Calculated properties

With r2SCAN, we obtain for BaSr3Mn4O12 (R-3m, rhombohedral) a maximum local moment m_max of 2.40 μ_B, a μ_0M_s of 0.00 T and a lowest energy among non-FM spin configurations, referenced to FM of -102 meV per magnetic atom.
Calculations on CaFeF5 (C2/c, monoclinic) with r2SCAN+U yield a maximum local moment m_max of 4.05 μ_B, a μ_0M_s of 0.00 T and a lowest energy among non-FM spin configurations, referenced to FM of -37 meV per magnetic atom.
Calculations on Co4Zn9 (I-43m) with r2SCAN yield a maximum local moment m_max of 1.85 μ_B, a μ_0M_s of 0.44 T, an abs((N_↑ − N_↓)/(N_↑ + N_↓)) at EF of 24 % and a lowest energy among non-FM spin configurations, referenced to FM of 15 meV per magnetic atom.
Calculations on TiV2O4 (Pnma, orthorhombic) with r2SCAN+U yield a maximum local moment m_max of 2.17 μ_B, a μ_0M_s of 0.00 T and a lowest energy among non-FM spin configurations, referenced to FM of -64 meV per magnetic atom.